Computed values

| formula | case | functional | remark | result |
|---|---|---|---|---|
| H–Si(111) (one H on each surface Si) | ordered monolayer of the alkyne C8H6 (Si-H* + R-C≡CH → Si-CH=CHR*, R = phenyl) | rev-vdW-DF2 | this kind of calculation missed its lab check | energetically most favorable coverage on a per-molecule basis (out of 3.13, 3.91 and 5.21) 3.91 molecules/nm² |
| bare Cu(111) surface | ordered monolayer of the alkyne C20H38 (R-C≡CH → RCC* + ½ H2, R = octadecyl) | optB88-vdW on rev-vdW-DF2 geometries | this kind of calculation missed its lab check | energetically most favorable coverage on a per-molecule basis (out of 3.64, 4.55 and 5.21) 3.64 molecules/nm² |
| bare Au(111) surface | ordered monolayer of the thiol C18H38S (R-SH → RS* + ½ H2, R = octadecyl) | optB88-vdW on rev-vdW-DF2 geometries | this kind of calculation missed its lab check; without the metal adatoms that real thiolates bind; without the herringbone reconstruction | energetically most favorable coverage on a per-molecule basis (out of 3.92, 4.58 and 5.49) 4.58 molecules/nm² |
| bare monoclinic HfO2(001) | ordered monolayer of the phosphonic acid C18H39O3P (R-PO(OH)2 → RPO3H* + H*, R = octadecyl, H* on a surface anion) | rev-vdW-DF2 | this kind of calculation missed its lab check; at one density or more, protons moved, so the layer isn't quite the equation's product; at one density or more, includes a rearrangement of the surface | grafting density that minimizes the energy per molecule (candidates 2.53 and 3.79) 2.53 molecules/nm² |
| bare Cu2O(111) | ordered monolayer of the thiol C8H18S (R-SH → RS* + H*, R = octyl, H* on a surface anion) | r²SCAN+rVV10 on rev-vdW-DF2 geometries | this kind of calculation missed its lab check; a non-stoichiometric surface may be more stable; at one density or more, the molecules pull a cation off the surface, and may etch it; at one density or more, includes a rearrangement of the surface | grafting density that minimizes the energy per molecule (candidates 3.23 and 4.84) 3.23 molecules/nm² |
| bare Co(0001) surface | ordered monolayer of the carboxylic acid C7H6O2 (R-COOH → RCOO* + ½ H2, R = phenyl) | r²SCAN+rVV10 on rev-vdW-DF2 geometries | this kind of calculation missed its lab check | energetically most favorable coverage on a per-molecule basis (out of 3.17, 3.81 and 4.76) 4.76 molecules/nm² |
| bare wurtzite ZnO(10-10) | ordered monolayer of the phosphonic acid C4H11O3P (R-PO(OH)2 → RPO3H* + H*, R = butyl, H* on a surface anion) | r²SCAN+rVV10 on rev-vdW-DF2 geometries | this kind of calculation missed its lab check; at one density or more, a proton has passed between the heads, so the equation gives their average form; at one density or more, protons moved, so the layer isn't quite the equation's product | energetically most favorable coverage on a per-molecule basis (out of 2.39, 2.98 and 3.98) 2.39 molecules/nm² |
| pristine (001) facet of monoclinic-phase WO<sub>3</sub> | ordered monolayer of the phosphonic acid C12H11O3P (R-PO(OH)2 → RPO3H* + H*, R = biphenyl-4-yl, H* on a surface anion) | BEEF-vdW on rev-vdW-DF2 geometries | this kind of calculation missed its lab check; at one density or more, protons moved, so the layer isn't quite the equation's product | grafting density that minimizes the energy per molecule (candidates 1.84 and 3.69) 1.84 molecules/nm² |
| bare Ru(0001) surface | ordered monolayer of the alkyne C20H38 (R-C≡CH → RCC* + ½ H2, R = octadecyl) | optB88-vdW on rev-vdW-DF2 geometries | this kind of calculation missed its lab check | energetically most favorable coverage on a per-molecule basis (out of 3.97, 4.54 and 5.29) 3.97 molecules/nm² |
| bare Ir(111) surface | ordered monolayer of the thiol C12H26S (R-SH → RS* + ½ H2, R = dodecyl) | optB88-vdW on rev-vdW-DF2 geometries | this kind of calculation missed its lab check | energetically most favorable coverage on a per-molecule basis (out of 3.93, 4.49 and 5.24) 3.93 molecules/nm² |
| bare W(110) | ordered monolayer of the alkyne C8H6 (R-C≡CH → RCC* + ½ H2, R = phenyl) | r²SCAN+rVV10 on rev-vdW-DF2 geometries | this kind of calculation missed its lab check | energetically most favorable coverage on a per-molecule basis (out of 3.54, 4.04 and 4.72) 3.54 molecules/nm² |
| bare α-Al2O3(0001) | ordered monolayer of the phosphonic acid C6H7O3P (R-PO(OH)2 → RPO3H* + H*, R = phenyl, H* on a surface anion) | optB88-vdW on rev-vdW-DF2 geometries | this kind of calculation missed its lab check; at one density or more, protons moved, so the layer isn't quite the equation's product; at one density or more, includes a rearrangement of the surface | energetically most favorable coverage on a per-molecule basis (out of 2.56, 3.41 and 5.11) 2.56 molecules/nm² |
| bare Mo(110) surface | ordered monolayer of the phosphonic acid C18H39O3P (R-PO(OH)2 → RPO3* + H2, R = octadecyl) | r²SCAN+rVV10 on rev-vdW-DF2 geometries | this kind of calculation missed its lab check | energetically most favorable coverage on a per-molecule basis (out of 3.58, 4.09 and 4.77) 3.58 molecules/nm² |
| pristine anatase TiO<sub>2</sub>(101) | ordered monolayer of the sulfonic acid C12H26O3S (R-SO3H → RSO3* + H*, R = dodecyl, H* on a surface anion) | BEEF-vdW on rev-vdW-DF2 geometries | this kind of calculation missed its lab check | energetically most favorable coverage on a per-molecule basis (out of 2.58, 3.45 and 5.17) 2.58 molecules/nm² |
| silanol-terminated alpha-quartz SiO<sub>2</sub>(0001) (9.7 OH nm⁻², all geminal) | ordered monolayer of the aminosilane C22H49NSi (O-H* + R-SiMe2(NMe2) → O-SiMe2R* + HNMe2, R = octadecyl) | optB88-vdW on rev-vdW-DF2 geometries | this kind of calculation missed its lab check | energetically most favorable coverage on a per-molecule basis (out of 1.95, 2.44 and 3.25) 1.95 molecules/nm² |
| adsorbate-free TiN(100) | ordered monolayer of the thiol C2H6S (R-SH → RS* + ½ H2, R = ethyl) | optB88-vdW on rev-vdW-DF2 geometries | this kind of calculation missed its lab check | energetically most favorable coverage on a per-molecule basis (out of 3.2, 3.74 and 4.48) 4.48 molecules/nm² |
| bare Ta(110) surface | ordered monolayer of the thiol C6H6S (R-SH → RS* + ½ H2, R = phenyl) | optB88-vdW on rev-vdW-DF2 geometries | this kind of calculation missed its lab check; at one density or more, a packing with broken molecules is lower, so the layer may not last | energetically most favorable coverage on a per-molecule basis (out of 3.72, 4.35 and 5.21) 3.72 molecules/nm² |